PBEsol + Landauer transport gives B at the Σ27 (115)[1-10] symmetric tilt grain boundary in fcc Cu (interstitial, 1.0 solute atoms per nm²) (remark: the same calculation in r2SCAN missed its lab check on pure metals' clean boundaries; may depend on the cell's size; may not be converged; the boundary changed form in its last relaxation) a specific resistance added to the clean boundary's of 0.063 fΩ m², a specific resistance of 0.185 fΩ m², a mean electron reflection probability of 17.3 % and a Landauer conductance per area of 0.9361 ×10¹⁵ S/m².

PBEsol + Landauer transport predicts that the Sn-doped Σ5 (310)[001] symmetric tilt grain boundary in bcc W (substituting for W, 1.26 solute atoms per nm²) (remark: the same calculation in r2SCAN missed its lab check on pure metals' clean boundaries; may not be converged) has a specific resistance added to the clean boundary's of 0.2 fΩ m², a specific resistance of 1.23 fΩ m², a mean electron reflection probability of 54.0 % and a Landauer conductance per area of 0.4383 ×10¹⁵ S/m².